crystal & symmetry & case & functional & remark & result \\
\hline
NiAlGe2 & R-3m & - & r²SCAN & - & volume 16.7 Å³/atom \\
In$_5$BiSe & P3 & - & r2SCAN+rVV10 & - & volume 28.6 Å³/atom \\
Hg2W9O27 & Cmc21 & - & HSE & - & volume 14.4 Å³/atom \\
KFe2S3 & Cmcm & - & HSE & - & calculated least direct gap 2.50 eV \\
TiRu$_2$P$_3$ & Pmn2$_1$ & - & r2SCAN+rVV10 & the magnetic order is undecided & net moment 0.03 μB/atom \\
YMgGaO$_4$ & Pnma & - & r²SCAN & - & calculated least direct gap 4.35 eV \\
Zr$_2$TiN$_4$ & Pnma & - & r²SCAN & - & density 5.04 g/cm³; cohesive energy 6.77 eV/atom \\
Cr$_2$TeSe & P$\bar{6}$m2 & (20$\bar{2}$1)-oriented surface & r²SCAN & - & surface energy 0.51 J/m2 \\